formula & space group & system & functional & remark & result \\
\hline
neutral hydrolysis of the Ge–N bond of GeF$_3$-NHGe(OH)$_3$ (a model cluster for the oxidized germanium nitride surface) in water & - & 3 further explicit waters, in pure water, an alternative to the lowest path found, associative path & r2SCAN-D4/SMD//B3LYP-D4 & this method missed its lab check; rough, as a constrained structure stands in for a saddle & Gibbs free energy barrier at 25 °C (largest rise from the reactants or any preceding minimum) 41.2 kJ/mol \\
wurtzite GaN & P63mc & F on N's site next to Fe on Ga's site, charge +2, spin 5/2, about Cs symmetry, nucleus: F with 1 Fe at 2.10 Å and 3 Ga at 2.21 to 2.31 Å, part of the defect, 2.1 Å from the atom with the most spin & PBEsol on HSE06 geometries & - & local spin population from Voronoi analysis 0.083 electrons \\
anatase TiO$_2$ & No. 141 & vanadium on the Ti site, net spin 1 μB at charge 0 and 2 μB at charge -1 & HISS & the host also self-traps holes; such values missed their lab check & vertical transition energy for radiative hole capture, initial charge state -1 2.07 eV; vertical valence-band-to-defect transition energy, initial charge 0 4.35 eV \\
adsorbed 6-atom Mn cluster on hydroxylated monoclinic-phase HfO$_2$($\bar{1}$11) carrying 2.3 terminal and 2.3 bridging OH per nm² & - & unreacted with the surface & r2SCAN+rVV10 & this method missed its lab check; rests on an intact structure that is metastable against reacting with the surface; the flat form isn't level & energy of the non-flat (heaped or upright) geometry referenced to the flat-lying geometry -0.67 eV \\
B impurity at a Σ19 [1$\bar{1}$0](331) symmetric tilt GB in fcc Cu & - & substituting for Cu 0.9 Å from the boundary plane, one solute atom per 1.11 nm² & r2SCAN meta-GGA & this method missed its lab check & ΔE$_{seg}$ from a bulk Cu interstitial site (negative = attractive) -0.58 eV \\
AlH(CH3)2 adsorbed on Al/Co-terminated CoAl(110) precovered with 3.3 PF3 per nm² & - & 0.91 nm² cell & RPBE//rev-vdW-DF2 & the same calculation in rev-vdW-DF2 missed its lab check on clean surfaces; a pose with a barely broken bond is lower; an adsorbed state may be short-lived; only a state on top of the layer, and a chemisorbed one may have been missed; it may split as it lands & adsorption energy (negative values indicate binding) 0.15 eV \\
unmodified niobium (110) & - & ordered monolayer of the amine C8H19N (R-NH2 → RNH2*, R = octyl), 4.34 molecules per nm², 1 per cell & rev-vdW-DF2 & this kind of calculation missed its lab check; such tilts were far too large & tail tilt angle θ from the surface normal 33 degrees \\
the reaction SiH3CH3* → CH3* + SiH3* on Si-terminated tetragonal MoSi2(112) precovered with 6.5 Br per nm² & - & 1.24 nm² cell & optB88-vdW//rev-vdW-DF2 & the same calculation in rev-vdW-DF2 missed its lab check on clean surfaces' barriers; the surface itself rearranges; the layer rearranges into a higher form than its reference, and a lower one may exist; the layer has a lower arrangement that the search missed & reverse barrier height, E$_b$,rev, from products at infinite separation on the surface 2.66 eV \\
single Ag adatom on Rh(111) with both in-plane lattice constants reduced by 3% & - & - & transition-state theory on r2SCAN+rVV10 with PBEsol's prefactor & not checked against measurements; the slab's magnetism may be an artefact; only a scale, as the barrier is under 3 kT & adatom hop rate per path along the easy diffusion direction at 25 °C 7.3e+10 s⁻¹; adatom hop rate per path along the easy diffusion direction at 100 °C 1.3e+11 s⁻¹; adatom hop rate per path along the easy diffusion direction at 250 °C 2.5e+11 s⁻¹; adatom hop rate per path along the easy diffusion direction at 400 °C 3.5e+11 s⁻¹ \\
cubic rocksalt (B1) GaN with calcium and niobium substituting 33.3% and 16.7% of the cations, respectively & - & stress-free, one quasi-random Ga24Ca16Nb8N48 cell & DFT-LDA & the same calculation in r2SCAN+rVV10 missed its lab check & total energy difference with respect to the wurtzite phase 84.3 meV per formula unit \\
gaseous SnCl2(NEtMe) & - & name: dichloro(ethylmethylamido)tin & CCSD(T)//ωB97X-D3(BJ) & not checked against measurements & VIE 8.91 eV; EA (vertical) 2.56 eV; EA (adiabatic) 3.16 eV; E(neutral) − E(anion) at the anion's equilibrium geometry 3.78 eV \\
monoclinic InGaZnO$_4$ & No. 10 & Zn–Mg complex (Zn$_{Ga}$–Mg$_{Zn}$), with its cations ordered, net spin 1 μB at charge 0 and 0 μB at charge -1 & HSE06 hybrid DFT & such barriers missed their lab check, and real ones can be far lower & classical activation energy for electron capture at charge 0, from the CC diagram 0.32 eV \\